DFT results

Task: estimate the r2SCAN+SOC result for MgRh2 (Fd-3m).
Answer: D(E) averaged from about 0.4 eV below to about 0.4 eV above EF 0.926 states/eV per atom

Task: estimate the r2SCAN+SOC result for a neutral Au vacancy (site 2 of 3) in Sr2Au4AgSn3 (P-4m2) (30-atom cell).
Answer: D(E) averaged from about 0.4 eV below to about 0.4 eV above EF 0.387 states/eV per atom

Q: What does PBEsol give for Sr7Ca3 (P-1) (remark: without LO-TO splitting)?
A: The highest Γ-point phonon frequency is 128 cm-1.

Task: estimate the LDA result for the (10-10) surface of MgSc2SnO6 (P-3m1) (5.8 Å film).
Answer: conduction band minimum below the vacuum level 4.34 eV